Within PET-OMat-S (machine-learned potential), TaWCo6 (space group Pmm2) (-2% biaxial strain in the (001) plane) is found to have a strain energy per atom of 13.12 meV/atom and a direction-averaged in-plane stress σ_ip (positive for tension) of -9.010 GPa.
Pt3Ag5 (space group Cmmm, #65) (+2.25% [100]/[010] shear strain) was studied in EAM (force field), where its strain energy per atom equals 1.270 meV/atom and its shearing stress equals 1.163 GPa.
Cr2S3Se (space group P3m1) (+1% biaxial strain in the (0001) plane) was studied in r2SCAN+D3(BJ), where its strain energy per atom equals 2.542 meV/atom and its direction-averaged in-plane stress σ_ip (positive for tension) equals 2.424 GPa.
Within rSCAN, TaFeGa5 (space group P4/mmm, #123) (-2.25% (001) biaxial strain) is found to have a strain energy per atom of 11.02 meV/atom and a direction-averaged in-plane stress σ_ip (positive for tension) of -5.416 GPa.
TiSn3S7Se (space group R3m, #160) (uniaxial strain ε = -2% along [0001]) was studied in r2SCAN meta-GGA, where its strain energy per atom equals 2.675 meV/atom and its axial stress under uniaxial loading (tensile positive) equals -1.760 GPa.
Within MACE-MPA-0 (machine-learned potential), Fe3Pt12Al (space group P4/mmm, #123) (+0.75% (001) biaxial strain) is found to have a strain energy per atom of 1.501 meV/atom and a direction-averaged in-plane stress σ_ip (positive for tension) of 2.092 GPa.
Within r2SCAN meta-GGA, CdSn5Te6 (space group C2/m, #12) (+1% (001) biaxial strain) is found to have a strain energy per atom of 1.217 meV/atom and a direction-averaged in-plane stress σ_ip (positive for tension) of 0.634 GPa.
LuGaB2O6 (space group R-3, #148) (+3% (0001) biaxial strain) was studied in r2SCAN meta-GGA (remark: doubtful: two programs disagree under PBEsol), where its strain energy per atom equals 20.41 meV/atom.
C20H16Br2 (space group P-1) (-1.6% biaxial strain in the (001) plane) was studied in rVV10, where its strain energy per atom equals 0.395 meV/atom and its direction-averaged in-plane stress σ_ip (positive for tension) equals -0.401 GPa.
HfW2O8 (hafnium tungstate) (space group P-3m1, #164) (-1% (0001) biaxial strain) was studied in rev-vdW-DF2, where its strain energy per atom equals 1.018 meV/atom and its direction-averaged in-plane stress σ_ip (positive for tension) equals -1.149 GPa.
Within r2SCAN+D3(BJ), Hf4TiS5Se5 (space group P3m1, #156) ((0001)-plane biaxial strain: +2%, cell clamped out of plane) is found to have a strain energy per atom of 9.173 meV/atom and a direction-averaged in-plane stress σ_ip (positive for tension) of 3.045 GPa.
Within DFT (PBEsol), LaAgIn5 (space group P4/mmm, #123) (-1.5% (001) biaxial strain) is found to have a strain energy per atom of 2.624 meV/atom and a direction-averaged in-plane stress σ_ip (positive for tension) of -1.181 GPa.
Within SG4, InGa3Sb2As2 (space group P3m1) (+3.6% uniaxial strain along [1-100]) is found to have a strain energy per atom of 7.562 meV/atom and an axial stress under uniaxial loading (tensile positive) of 2.397 GPa.
Within DFT (PBEsol), MgSiO3 post-perovskite (space group Cmcm) (+2.4% uniaxial strain along [100]) is found to have a strain energy per atom of 7.720 meV/atom and an axial stress under uniaxial loading (tensile positive) of 12.76 GPa.
Within SevenNet-0 (machine-learned potential), MnPd (space group P4/mmm) (+2% biaxial strain in the (001) plane) (remark: not the ground state; doubtful: it relaxed to a cell whose proportions differ from the given one's by over 8%) is found to have a strain energy per atom of -0.014 meV/atom and a direction-averaged in-plane stress σ_ip (positive for tension) of -0.029 GPa.
Within DFT (PBEsol), CdHgS2 (space group Pna21) (-1.5% biaxial strain in the (001) plane) is found to have a strain energy per atom of 3.330 meV/atom and a direction-averaged in-plane stress σ_ip (positive for tension) of -1.423 GPa.
Within rVV10, COSe (space group R3m, #160) (+4.5% (10-10) biaxial strain) is found to have a strain energy per atom of 5.504 meV/atom and a direction-averaged in-plane stress σ_ip (positive for tension) of 0.728 GPa.
Within MACE-MPA-0 (machine-learned potential), FeCu2 (space group Fmmm) (+1.5% biaxial strain in the (001) plane, other dimensions held) (remark: not the ground state) is found to have a strain energy per atom of 4.662 meV/atom and a direction-averaged in-plane stress σ_ip (positive for tension) of 3.972 GPa.
KSbI4 (space group C2/m) (-0.75% biaxial strain in the (100) plane) was studied in rev-vdW-DF2, where its strain energy per atom equals 0.327 meV/atom and its direction-averaged in-plane stress σ_ip (positive for tension) equals -0.160 GPa.
Within MEAM (force field), CoNi3 (space group P-6m2, #187) (+1% (0001) biaxial strain) is found to have a strain energy per atom of 2.635 meV/atom and a direction-averaged in-plane stress σ_ip (positive for tension) of 3.752 GPa.
Within DFT (PBEsol), PdSn3 (space group Cmce, #64) (+2% (100) biaxial strain) (remark: doubtful) is found to have a strain energy per atom of 8.180 meV/atom.
Ti3Ru2Cu (space group P4/mmm) (+1.6% uniaxial strain along [001]) was studied in PET-MAD-S 1.6 (machine-learned potential), where its strain energy per atom equals 1.481 meV/atom and its axial stress under uniaxial loading (tensile positive) equals 2.066 GPa.
Ti4PtGa (space group I422, #97) ((110)-plane biaxial strain: +2.4%, cell clamped out of plane) was studied in SevenNet-l3i5 (machine-learned potential), where its strain energy per atom equals 11.50 meV/atom and its direction-averaged in-plane stress σ_ip (positive for tension) equals 4.114 GPa.
Within MACE-MPA-0 (machine-learned potential), In3Al2P3Sb2 (space group Imm2) (-1% uniaxial strain along [100]) is found to have a strain energy per atom of 0.624 meV/atom and an axial stress under uniaxial loading (tensile positive) of -0.728 GPa.
beta-BBO (barium borate) (uniaxial strain ε = +1% along [0001]) was studied in DFT (PBEsol), where its strain energy per atom equals 0.185 meV/atom and its axial stress under uniaxial loading (tensile positive) equals 0.429 GPa.
GaAl4N2P3 (space group I-4m2, #119) (uniaxial strain ε = +1% along [001]) was studied in TM, where its strain energy per atom equals 0.370 meV/atom and its axial stress under uniaxial loading (tensile positive) equals 0.759 GPa.
Within PET-OMAD-S (machine-learned potential), PdGa5 (space group I4/mcm, #140) (+6.75% [110]/[001] shear strain) is found to have a strain energy per atom of 4.858 meV/atom and a shearing stress of 1.286 GPa.
HfTi7O16 (space group P1, #1) (uniaxial strain ε = -1% along [001]) was studied in PET-MAD-S 1.6 (machine-learned potential), where its strain energy per atom equals 0.596 meV/atom and its axial stress under uniaxial loading (tensile positive) equals -1.651 GPa.
zinc-blende beryllium selenide ((111)-plane biaxial strain: -3%, cell clamped out of plane) was studied in PET-OMat-S+D3(BJ) (machine-learned potential), where its strain energy per atom equals 20.93 meV/atom and its direction-averaged in-plane stress σ_ip (positive for tension) equals -7.146 GPa.
BaPbSn2O6 (space group Pmm2, #25) (-4.5% (010) biaxial strain) was studied in DFT (PBEsol), where its strain energy per atom equals 62.36 meV/atom and its direction-averaged in-plane stress σ_ip (positive for tension) equals -17.30 GPa.
Pd7Sn3 (space group C2/m, #12) (+3% (001) biaxial strain) was studied in PET-OMat-S (machine-learned potential), where its strain energy per atom equals 13.51 meV/atom and its direction-averaged in-plane stress σ_ip (positive for tension) equals 4.252 GPa.
Within DFT (PBEsol), Al4SnSiTe2 (space group I-4, #82) (+1% (001) biaxial strain) is found to have a strain energy per atom of 1.232 meV/atom and a direction-averaged in-plane stress σ_ip (positive for tension) of 0.727 GPa.